The reaction Si-O + H2O → Si-OH + H-O of one molecule with one Si-O bond in amorphous SiO2 of low density (at one 1.63 Å bond picked for a low transition state and for a low product, with the attacked Si bonded to 4 O, and the leaving O to 2 Si at an angle of 160° to the bond) was studied in rev-vdW-DF2 on r2SCAN+rVV10 geometries (remark: not checked against measurements; the glass is a bond-switching model), where its pre-reactive complex energy relative to the separated reactants (free molecule and empty glass) equals -0.50 eV. The reaction Si-CH3 + H2 → Si-H + CH4 of one molecule with one Si-CH3 bond in a-SiCN:H with 39 at.% H (modeled as Si$_{36}$N$_{22}$C$_{28}$H$_{54}$) (for one representative 1.87 Å Si–C bond, attacked Si coordinated by 2 N and 2 C, leaving C by 3 H and 1 Si, at 107°, 111° and 115° to the breaking bond) was studied in PBE0-D3(BJ) on r2SCAN+rVV10 geometries (remark: not checked against measurements; the glass is a bond-switching model), where its pre-reactive complex energy relative to the separated reactants (free molecule and empty glass) equals -0.13 eV. Within rev-vdW-DF2 on r2SCAN+rVV10 geometries, the reaction Si-O + H2 → Si-H + H-O of one molecule with one Si-O bond in low-k organosilicate glass (SiCOH) with a 1:3 CH3:Si ratio (Si$_{30}$C$_{10}$O$_{55}$H$_{30}$ supercell) (breaking one 1.63 Å bond, chosen for its low saddle-point energy, between an attacked Si with 4 O ligands and a leaving O linking 2 Si at an angle of 126°) (remark: not checked against measurements; the glass is a bond-switching model) is found to have a pre-reactive complex energy relative to the separated reactants (free molecule and empty glass) of -0.12 eV. The reaction P=O + HF → P(F)-OH of one molecule with one P=O bond in borophosphosilicate glass with three B and two P to 14 Si (modelled as Si28B6P4O75) (at one 1.45 Å bond picked as typical, with the attacked P bonded to O at 1.45, O at 1.54, O at 1.57 and O at 1.60 Å, and the double bond's O to 1 P) was studied in r2SCAN on r2SCAN+rVV10 geometries (remark: not checked against measurements; the glass is a bond-switching model), where its pre-reactive complex energy relative to the separated reactants (free molecule and empty glass) equals -0.13 eV. The reaction Si-O + NH3 → Si-NH2 + H-O of one molecule with one Si-O bond in MgSiO$_{3}$ glass (one scissile bond (1.65 Å, chosen for a low TS), attacked Si center bound to 4 O, leaving-group O to 1 Si and 2 Mg at 93° and 113° to the scissile bond) was studied in r2SCAN on r2SCAN+rVV10 geometries (remark: not checked against measurements; a learned potential made the glass; other bonds change too; the search is unsure in glasses with a metal), where its pre-reactive complex energy relative to the separated reactants (free molecule and empty glass) equals -0.70 eV. The reaction Ge-S + HF → Ge-F + H-S of one molecule with one Ge-S bond in GeS$_{2}$ glass (breaking one 2.35 Å bond, chosen for its low saddle-point energy, between an attacked Ge with 2 S ligands and a leaving S linking 2 Ge at an angle of 83°) was studied in PBE0-D3(BJ) on r2SCAN+rVV10 geometries (remark: not checked against measurements; a learned potential made the glass), where its pre-reactive complex energy relative to the separated reactants (free molecule and empty glass) equals -0.21 eV. Within PBE0-D3(BJ) on r2SCAN+rVV10 geometries, the reaction P-O + HF → P-F + H-O of one molecule with one P-O bond in phosphosilicate glass (PSG) with P:Si = 1:8 (Si$_{32}$P$_{4}$O$_{74}$ model) (one site chosen for a low-lying TS, bond length 1.58 Å, attacked P neighbors: 4 O, leaving O neighbors: 1 P + 1 Si, P–O–Si angle: 137°) (remark: not checked against measurements; the glass is a bond-switching model) is found to have a pre-reactive complex energy relative to the separated reactants (free molecule and empty glass) of -0.69 eV. The reaction Hf-N + H2O → Hf-OH + H-N of one molecule with one Hf-N bond in Hf$_{2}$Si$_{2}$O$_{5}$N$_{2}$ glass (r(Hf–N) = 2.01 Å, one bond selected for low E$_{TS}$, attacked Hf CN = 3 (O) + 2 (N), leaving N CN = 4 (Hf), θ(Hf–N–Hf) = 96°/103°/151° to this bond) was studied in r2SCAN+rVV10 (remark: not checked against measurements; a learned potential made the glass; other bonds change too; the search is unsure in glasses with a metal), where its pre-reactive complex energy relative to the separated reactants (free molecule and empty glass) equals -0.87 eV. Within r2SCAN on r2SCAN+rVV10 geometries, the reaction Si-H + NH3 → Si-NH2 + H2 of one molecule with one Si-H bond in a-SiCN:H with 21 at.% H (modeled as Si$_{46}$N$_{32}$C$_{26}$H$_{28}$) (local environment of one typical 1.49 Å bond: 1 H, 1 N and 2 C around the attacked Si, 1 Si on the leaving H) (remark: not checked against measurements; the glass is a bond-switching model; other bonds change too; this glass's gap and easiest reactions may be those of defects) is found to have a pre-reactive complex energy relative to the separated reactants (free molecule and empty glass) of 0.46 eV. Within r2SCAN on r2SCAN+rVV10 geometries, the reaction Si-O + NH3 → Si-NH2 + H-O of one molecule with one Si-O bond in Al$_{2}$SiO$_{5}$ glass (one site chosen for a low-lying TS, bond length 1.57 Å, attacked Si neighbors: 4 O, leaving O neighbors: 1 Si + 1 Al, Si–O–Al angle: 147°) (remark: not checked against measurements; a learned potential made the glass; other bonds change too; the search is unsure in glasses with a metal) is found to have a pre-reactive complex energy relative to the separated reactants (free molecule and empty glass) of -0.53 eV. The reaction As-Se + H2O → As-OH + H-Se of one molecule with one As-Se bond in As$_{2}$Se$_{3}$ glass (site selected as typical, As–Se distance 2.43 Å, first shell of 3 Se for the attacked As and 2 As for the leaving Se, As–Se–As = 98°) was studied in r2SCAN on r2SCAN+rVV10 geometries (remark: not checked against measurements; a learned potential made the glass), where its pre-reactive complex energy relative to the separated reactants (free molecule and empty glass) equals -0.10 eV. The reaction Si-H + H2O → Si-OH + H2 of one molecule with one Si-H bond in silicon-rich hydrogenated amorphous silicon nitride (SiN:H) with 13% H (modelled as Si52N56H16) (at one 1.49 Å bond picked for a low transition state and for a low product, with the attacked Si bonded to 2 H and 2 N, and the leaving H to 1 Si) was studied in PBE0-D3(BJ) on r2SCAN+rVV10 geometries (remark: not checked against measurements; the glass is a bond-switching model), where its pre-reactive complex energy relative to the separated reactants (free molecule and empty glass) equals -0.45 eV. Within PBE0-D3(BJ) on r2SCAN+rVV10 geometries, the reaction Si-C + H2 → Si-H + H-C of one molecule with one Si-C bond in hydrogenated a-SiC containing 42 atom % H (Si$_{40}$C$_{44}$H$_{60}$ supercell) (for cleavage of one typical Si–C bond of length 1.89 Å, Si center bound to 4 C, departing C bound to 2 H and 2 Si, angles at C of 105°, 107° and 115° to the bond) (remark: not checked against measurements; the glass is a bond-switching model) is found to have a pre-reactive complex energy relative to the separated reactants (free molecule and empty glass) of -0.08 eV. Within rev-vdW-DF2 on r2SCAN+rVV10 geometries, the reaction Si-C + HBr → Si-Br + H-C of one molecule with one Si-C bond in amorphous SiBCN with 8% H (modelled as Si28B24N54C8H10) (at one 1.93 Å bond picked for a low transition state, with the attacked Si bonded to 3 N and 1 C, and the leaving C to 2 B and 2 Si at angles of 95°, 112° and 129° to the bond) (remark: not checked against measurements; the glass is a bond-switching model; this glass's gap and easiest reactions may be those of defects) is found to have a pre-reactive complex energy relative to the separated reactants (free molecule and empty glass) of -0.55 eV. The reaction In-O + H2O → In-OH + H-O of one molecule with one In-O bond in InGaZnO$_{4}$ glass (at one representative 2.19 Å In–O bond, attacked In coordinated by 6 O, leaving O by 4 In at 108°, 112° and 139° to that bond) was studied in rev-vdW-DF2 on r2SCAN+rVV10 geometries (remark: not checked against measurements; a learned potential made the glass; other bonds change too; the search is unsure in glasses with a metal), where its pre-reactive complex energy relative to the separated reactants (free molecule and empty glass) equals 0.48 eV. The reaction C=C + HF → C(F)-CH of one molecule with one C=C bond in hydrogenated a-C containing 36 atom % H (C$_{96}$H$_{54}$ supercell) (at one 1.35 Å bond picked for a low transition state, with the attacked C bonded to 3 C, and the double bond's other C to 3 C at angles of 109° and 115° to the bond) was studied in PBE0-D3(BJ) on r2SCAN+rVV10 geometries (remark: not checked against measurements; the glass is a bond-switching model), where its pre-reactive complex energy relative to the separated reactants (free molecule and empty glass) equals -0.34 eV. The reaction Si-CH3 + CH3OH → Si-OCH3 + CH4 of one molecule with one Si-CH3 bond in low-k organosilicate glass (SiCOH) with a 2:3 CH3:Si ratio (Si$_{27}$C$_{18}$O$_{45}$H$_{54}$ supercell) (for one representative 1.83 Å Si–C bond, attacked Si coordinated by 3 O and 1 C, leaving C by 3 H and 1 Si, at 108°, 111° and 113° to the breaking bond) was studied in r2SCAN on r2SCAN+rVV10 geometries (remark: not checked against measurements; the glass is a bond-switching model), where its pre-reactive complex energy relative to the separated reactants (free molecule and empty glass) equals 0.26 eV. Within PBE0-D3(BJ) on r2SCAN+rVV10 geometries, the reaction B-O + NH3 → B-NH2 + H-O of one molecule with one B-O bond in borosilicate glass (Si$_{30}$B$_{8}$O$_{72}$ model, Si:B = 15:4) (one typical scissile bond of 1.36 Å, first coordination shell of the attacked B: 3 O, of the leaving O: 1 B and 1 Si subtending 143°) (remark: not checked against measurements; the glass is a bond-switching model) is found to have a pre-reactive complex energy relative to the separated reactants (free molecule and empty glass) of -0.82 eV. The reaction Si-C + HF → Si-F + H-C of one molecule with one Si-C bond in a-SiOC (9 at.% C, H-free, Si$_{42}$C$_{10}$O$_{64}$ supercell) (at one 1.98 Å bond picked for a low product, with the attacked Si bonded to 3 O and 1 C, and the leaving C to 4 Si at angles of 108°, 108° and 120° to the bond) was studied in r2SCAN+rVV10 (remark: not checked against measurements; the glass is a bond-switching model), where its pre-reactive complex energy relative to the separated reactants (free molecule and empty glass) equals -0.61 eV. The reaction Ti-O + H2O → Ti-OH + H-O of one molecule with one Ti-O bond in TiSi$_{2}$O$_{6}$ glass (for cleavage of one 2.18 Å bond chosen for its low transition- and final-state energies, with attack on Ti bound to 6 O and the leaving O bridging 3 Ti at 92° and 98° to the cleaved bond) was studied in rev-vdW-DF2 on r2SCAN+rVV10 geometries (remark: not checked against measurements; a learned potential made the glass; other bonds change too; the search is unsure in glasses with a metal), where its pre-reactive complex energy relative to the separated reactants (free molecule and empty glass) equals -0.88 eV. The reaction Si-H + H2 → Si-H + H2 of one molecule with one Si-H bond in amorphous hydrogenated silicon nitride (SiN:H) with 20 atomic percent hydrogen (simulation cell Si$_{44}$N$_{62}$H$_{26}$) (for a single site chosen for its low-energy transition state, bond length 1.48 Å, the Si under attack bound to 1 H and 3 N and the departing H to 1 Si) was studied in r2SCAN on r2SCAN+rVV10 geometries (remark: not checked against measurements; the glass is a bond-switching model), where its pre-reactive complex energy relative to the separated reactants (free molecule and empty glass) equals -0.07 eV. The reaction Hf-O + NH3 → Hf-NH2 + H-O of one molecule with one Hf-O bond in HfO$_{2}$ glass (one site picked for a low TS, d(Hf–O) = 3.55 Å, CN(attacked Hf) = 6 O, CN(leaving O) = 3 Hf, ∠Hf–O–Hf = 85°, 95°, 126° to the bond) was studied in rev-vdW-DF2 on r2SCAN+rVV10 geometries (remark: not checked against measurements; a learned potential made the glass; other bonds change too; the search is unsure in glasses with a metal; counted from a lower form of the glass), where its pre-reactive complex energy relative to the separated reactants (free molecule and empty glass) equals 0.46 eV. Within r2SCAN on r2SCAN+rVV10 geometries, the reaction Si-CH3 + H2 → Si-H + CH4 of one molecule with one Si-CH3 bond in organosilicate glass (SiCOH) with CH3/Si = 1 (Si$_{22}$C$_{22}$O$_{33}$H$_{66}$ model) (one bond chosen for product stability, 1.85 Å long, coordination 3 O + 1 C at the attacked Si and 3 H + 1 Si at the leaving C, angles to the bond at that C 110°, 110°, 113°) (remark: not checked against measurements; the glass is a bond-switching model) is found to have a pre-reactive complex energy relative to the separated reactants (free molecule and empty glass) of 0.12 eV. Within r2SCAN+rVV10, the reaction Si-O + H2 → Si-H + H-O of one molecule with one Si-O bond in amorphous Si$_{36}$F$_{8}$O$_{68}$ representing fluorosilicate glass (SiOF) with 7 at.% F (site selected as typical, Si–O distance 1.62 Å, first shell of 4 O for the attacked Si and 2 Si for the leaving O, Si–O–Si = 150°) (remark: not checked against measurements; the glass is a bond-switching model) is found to have a pre-reactive complex energy relative to the separated reactants (free molecule and empty glass) of -0.13 eV.